Computed values

LiLu4Mn3Sn4 (Cm) by DFT-PBE → energy of formation -0.35 eV per atom
niobium tungsten carbide (Nb4WC5) (R-3m, #166) by DFT-PBEsol (remark: doubtful: it includes the strain energy of another functional's geometry) → energy of formation -0.49 eV per atom
Mg2PCl (R3m, #160) by MACE-MPA-0 (machine-learned potential) → energy of formation -0.88 eV per atom
InBSb2 (P3m1) by MACE-MPA-0 (machine-learned potential) → energy of formation 0.32 eV per atom
TaNbAsP (Imm2, #44) by DFT-PBEsol (remark: doubtful: it includes the strain energy of another functional's geometry) → energy of formation -0.83 eV per atom
titanium ruthenium iridium oxide (TiRu2IrO8) (Pmmm, #47) by SCAN (remark: doubtful: it includes the strain energy of another functional's geometry) → energy of formation -1.68 eV per atom
ordered Ge0.625Si0.375 (Pmm2, #25) by DFT (LDA) → energy of formation 0.02 eV per atom
Fe2Pt3Co3 (P4mm) by DFT-PBE (remark: doubtful: it includes the strain energy of another functional's geometry) → energy of formation -0.10 eV per atom